Formula, Symmetry, System, Functional, Remark, Result, measured
H2TeO4, P212121, on the lattice of H2SeO4, rev-vdW-DF2, doubtful, mh* (harmonic average over directions) 5.721 m_e, -
Ta3VO10, Pm, -, SCAN, -, mh* (harmonic average over directions) 3.066 m_e, -
monoclinic ordered Mg0.25Zn0.75O, Cm, "+1% strain along the [001] axis, no transverse cell relaxation", GGA-PBEsol, -, mh* (harmonic average over directions) 0.610 m_e; E_strained − E_unstrained 0.598 meV atom⁻¹; σ_uniaxial (tensile > 0) 1.951 GPa, -
orthorhombic AlNbO4, Cmmm, +1% (001) biaxial strain, GGA-PBE, -, mh* (harmonic average over directions) 1.769 m_e; E_strained − E_unstrained 2.287 meV atom⁻¹; mean in-plane stress (negative in compression) 3.770 GPa, -
tetragonal Sr2AlNbO6, I4/m, -, revTPSS, doubtful, mh* (harmonic average over directions) 1.137 m_e, -
Ge3SiO8, C2/m, -, GGA-PBE, -, mh* (harmonic average over directions) 1.285 m_e, -
wurtzite AlN, -, -, PW91, -, mh* (harmonic average over directions) 0.687 m_e, -
monoclinic TaNbO5, P21/m, "-4.5% biaxial strain in (001), no Poisson relaxation", GGA-PBEsol, doubtful, mh* (harmonic average over directions) 1.786 m_e, -
trigonal ordered W0.5Mo0.5SeTe, P3m1, -, PBE+rVV10L, -, mh* (harmonic average over directions) 1.026 m_e, -
orthorhombic PbSe, Cmcm, -, rev-vdW-DF2, doubtful, mh* (harmonic average over directions) 0.168 m_e, "PbSe (halite, Fm-3m): hole mass = 0.34 m_e"
NbOCl3, P42/mnm, at 4.5 GPa, DFT-LDA, -, mh* (harmonic average over directions) 1.028 m_e, -
orthorhombic YAgSTe, Pmm2, "+2% biaxial strain in (001), no Poisson relaxation", GGA-PBEsol, doubtful: the gap is so narrow that the bands may be inverted, mh* (harmonic average over directions) 0.683 m_e, -
rhombohedral ordered AlP0.4As0.6, R3m, +1% (0001) biaxial strain, PBE+D3(BJ), -, mh* (harmonic average over directions) 0.285 m_e; E_strained − E_unstrained 2.333 meV atom⁻¹; mean in-plane stress (negative in compression) 1.689 GPa, -
Ba2YTaF12, C222, +1% uniaxial strain along [010], GGA-PBEsol, doubtful: the differences between the cells may be largely numerical noise or rounding, mh* (harmonic average over directions) 5.545 m_e, -
orthorhombic Cd3MnTe4, Pmm2, +3% (001) biaxial strain, DFT-LDA, -, mh* (harmonic average over directions) 0.233 m_e; maximum local spin moment 4.354 Bohr magnetons, -
TiO2, P6222, -1% biaxial strain in the (10-10) plane, GLLB-SC, doubtful, mh* (harmonic average over directions) 2.165 m_e, "unstrained TiO2 (anatase, I41/amd): hole mass = 0.8 m_e"
orthorhombic TiSO5, Pnma, strained +4.5% in shear between [100] and [001], r²SCAN+D3(BJ), doubtful, mh* (harmonic average over directions) 1.631 m_e, -
monoclinic ordered In0.25Al0.75P0.5As0.5, Pm, +2.4% (001) biaxial strain, PBE+D3(BJ), -, mh* (harmonic average over directions) 0.213 m_e; E_strained − E_unstrained 12.51 meV atom⁻¹; mean in-plane stress (negative in compression) 3.542 GPa, -
monoclinic Sc2InGa3N6, Pm, +1% (001) biaxial strain, GGA-PBEsol, doubtful: the gap is so narrow that the bands may be inverted, mh* (harmonic average over directions) 0.544 m_e, -
Mg2GeO4, P-3m1, -, optB86b-vdW, -, mh* (harmonic average over directions) 5.715 m_e, -
pyrite-type RuS2, -, -1.5% axial strain in the [111] direction, GGA-PBE, -, mh* (harmonic average over directions) 0.981 m_e; E_strained − E_unstrained 2.684 meV atom⁻¹; σ_uniaxial (tensile > 0) -3.695 GPa, -
TiSiC2, P3m1, -, RPBE, -, mh* (harmonic average over directions) 0.606 m_e, -
rhombohedral CsKH6GeO6, R3, -, GGA-PBE, doubtful, mh* (harmonic average over directions) 4.540 m_e, -
tetragonal Ba3HfSn2O9, P4/mmm, -, LAK, -, mh* (harmonic average over directions) 1.548 m_e, -